First-principles data

* F diffusion along the Mo Σ13(431)[-111] symmetric tilt GB (bcc): RPBE (remark: the same calculation in r2SCAN missed its lab check) energy difference between substitutional F and the most stable state of F there 0.40 eV, energy of interstitial F above the most favourable F configuration there 0.00 eV
* F diffusion along the Mo(110)/Ti-terminated TiN(111) coincidence interface, domain-matched at 14:13 surface unit cells, 0.8° twist, TiN carrying strains of 0.2% and -2.7%: r2SCAN (remark: this method missed its lab check; an idealized interface) energy difference between substitutional F and the most stable state of F there 1.27 eV, energy of interstitial F above the most favourable F configuration there 0.00 eV